Calculated properties

When PuBr2Cl3 (Cm, no. 8) is calculated with r2SCAN+rVV10, the electron mass (at 16° from the normal to the bc plane) is 22 m_e and the electron mass (at 16° from c) is 25 m_e. When 193Ir Mössbauer spectroscopy of double perovskite LiSm2IrO6 is calculated with r2SCAN, the quadrupole splitting (Ir) is 3.82 mm/s, the field gradient Vzz (Ir) is 24.5 ×10²¹ V/m² and the field gradient's asymmetry (Ir) is 0.24. When Mn on Be's site in Be2Si2As3P (C2) (in the growth that favours it most) is calculated with r2SCAN with HSE06 band edges (remark: further charges may be stable), the formation energy with Fermi level in mid gap is 0.66 eV. When Ge replacing B in triclinic Mg2B2O5 (2i, frac. coords. 0.16 0.12 0.83, growth conditions minimizing the defect's E_form) is calculated with r2SCAN with HSE06 band edges (remark: further charges may be stable), the formation energy with Fermi level at valence band top (charge +1) is -1.10 eV. We ran r2SCAN on Ba2(CO3)F2 (Pbcn) (at 300 K) and found that its lattice thermal diffusivity is 0.73 mm²/s and its heat capacity weighted anharmonic linewidth percent of frequency is 3.8. We ran HSE06 with a spin-orbit shift on BiITe on In2Se3-oct and found that its calculated lower sheet's gap is 1.504 eV and its calculated upper sheet's gap is 0.974 eV. We ran G0W0 from r2SCAN on n = 2 Ruddlesden–Popper Sr3Ti2O7 (r2SCAN-optimized structure) and found that its calculated least direct gap is 3.98 eV. When Cu2AuSbS4 (I-42m) is calculated with HSE06 + SOC, the undoped conductivity over relaxation time (300 K) is 0.0024 ×10¹⁸ per Ω m s, the undoped conductivity over relaxation time (600 K) is 0.15 ×10¹⁸ per Ω m s and the undoped conductivity over relaxation time (900 K) is 0.74 ×10¹⁸ per Ω m s. We ran r2SCAN on Cr2GeC MAX phase and found that its colour CIELAB (a*) is 2. When Ni2WSe4 (I-42m, no. 121) is calculated with r2SCAN+rVV10, the rms displacement along one axis at 0 K (Ni) is 0.050 Å, the rms displacement along one axis at 0 K (W) is 0.033 Å and the rms displacement along one axis at 0 K (Se) is 0.046 Å. When n-type carriers in Bi3Te2S (P-3m1, no. 164) is calculated with HSE06 + SOC, the Seebeck coefficient at 600 K (doping 1e+18 per cm³) is 22 μV/K, the Seebeck coefficient at 600 K (doping 1e+19 per cm³) is 16 μV/K and the Seebeck coefficient at 600 K (doping 1e+21 per cm³) is -52 μV/K. We ran HSE06 on O replacing Sb in HgGa4Sb4Te (R3m, no. 160) (on the 3a site, fractional coordinates 0, 0, 0.05) and found that its transition level above valence band (+1/-1) is 0.24 eV and its transition level below conduction band (+1/-1) is 0.33 eV. When MnRhSbO6 (C2/c, no. 15) is calculated with r2SCAN+U, the sizes of spin moments (with spin-orbit coupling, Mn) is 3.53 μB, the sizes of spin moments (with spin-orbit coupling, Rh) is 0.43 μB and the net spin moment (with spin-orbit coupling) is 3.01 μB per formula unit. We ran r2SCAN with HSE06 band edges on Nb replacing Ti in PbTi2O6 (C2/m, no. 12) (at the chemical potentials of the host's decomposition phases) (remark: further charges may be stable) and found that its formation energy with Fermi level in mid gap is -0.63 eV. We ran r2SCAN on Zr5Pt (P4/mmm, no. 123) and found that its electrons outside the atoms per formula unit is 0.20. We ran r2SCAN on SrCuNpS3 (Cmcm, no. 63) and found that its quadrupole coupling size (Cu) is 7.75 MHz. When SrYAuTe2S (Cmcm, no. 63) is calculated with r2SCAN+rVV10, the field gradient Vzz (Au) is -2.82 ×10²¹ V/m², the field gradient's asymmetry (Au) is 0.08, the quadrupole coupling size (Au) is 37.3 MHz and the highest NQR line (Au) is 18.7 MHz. We ran r2SCAN with HSE06 band edges on Nb replacing W in ScWN3 (P21/m, no. 11) (at the chemical potentials of the host's decomposition phases) and found that its formation energy with Fermi level in mid gap is 1.31 eV. When a H monovacancy in Ca(OH)Cl (P63mc, no. 186) is calculated with r2SCAN with HSE06 band edges, the unpaired electrons (charge +1) is 0.00. We ran r2SCAN with HSE06 band edges on an O self-interstitial in two-layer pseudowollastonite (CaSiO3) (C2/c, no. 15) and found that its zero phonon line (electron capture at charge +1) is 5.50 eV, its relaxation energy (electron capture at charge +1) is 1.59 eV, its mean phonon energy (electron capture at charge +1) is 77 meV, its lower bound on the Huang Rhys factor (electron capture at charge +1) is 20.7, its classical barrier to nonradiative capture (electron capture at charge +1) is 2.40 eV and its emission peak if radiative (electron capture at charge +1) is 3.91 eV. When Mg3Au2 (P-3m1, no. 164) is calculated with r2SCAN, the field gradient Vzz (Au) is -6.61 ×10²¹ V/m², the field gradient's asymmetry (Au) is 0.00, the quadrupole coupling size (Au) is 87.4 MHz and the highest NQR line (Au) is 43.7 MHz. We ran r2SCAN + SOC on ZrTaFeRu (P4mm) and found that its orbital moments (spins along a, Zr) is -0.013 μB and its orbital moments (spins along a, Ta) is -0.006 μB. We ran HSE06 + SOC on PtGeSe3 (C2/m, no. 12) and found that its undoped conductivity over relaxation time (600 K) is 8.4e-06 ×10¹⁸ per Ω m s. When Sc3TiCo8 (R3m, no. 160) is calculated with r2SCAN + SOC, the magnetic anisotropy constant is -0.090 MJ/m³ and the magnetic anisotropy energy is -0.010 meV per magnetic atom. When HgCrIO6 (P312, no. 149) is calculated with r2SCAN, the field gradient Vzz (Hg) is -5.93 ×10²¹ V/m², the field gradient's asymmetry (Hg) is 0.05, the quadrupole coupling size (Hg) is 55.5 MHz and the highest NQR line (Hg) is 27.8 MHz. When Ni2IrPd (R-3m, no. 166) is calculated with r2SCAN, the quadrupole coupling size (Ir) is 167 MHz and the highest NQR line (Ir) is 83.7 MHz. When Hf4CoGe (P4/mcc, no. 124) is calculated with r2SCAN + SOC, the orbital moments (spins along c, Co) is 0.000 μB and the orbital moments (spins along [110], Co) is 0.014 μB. When Ta2IrS6 (C2/m, no. 12) is calculated with r2SCAN+rVV10, the field gradient Vzz (Ir) is 38.4 ×10²¹ V/m², the field gradient's asymmetry (Ir) is 0.45, the quadrupole coupling size (Ir) is 758 MHz and the highest NQR line (Ir) is 392 MHz. When a LaTe(100)/SiO2(001) [P41212] stack is calculated with r2SCAN+rVV10, the interface dipole is -0.44 eV. We ran HSE06 + SOC on n-type carriers in Ba2Ni3O8 (C2/m, no. 12) and found that its Seebeck coefficient at 600 K (doping 1e+18 per cm³) is -774 μV/K, its Seebeck coefficient at 600 K (doping 1e+19 per cm³) is -576 μV/K, its Seebeck coefficient at 600 K (doping 1e+20 per cm³) is -378 μV/K and its Seebeck coefficient at 600 K (doping 1e+21 per cm³) is -188 μV/K. When LaPt2CuGa (I-4m2) is calculated with r2SCAN, the field gradient Vzz (Pt) is -19.9 ×10²¹ V/m² and the field gradient's asymmetry (Pt) is 0.32. We ran r2SCAN + SOC on Co13Pt3 (P-6m2, no. 187) and found that its magnetic anisotropy constant is 1.21 MJ/m³, its magnetic anisotropy energy is 0.11 meV per magnetic atom, its magnetic anisotropy field is 1.9 T, its magnetic hardness parameter is 0.77 and its bound on the energy product is 511 kJ/m³.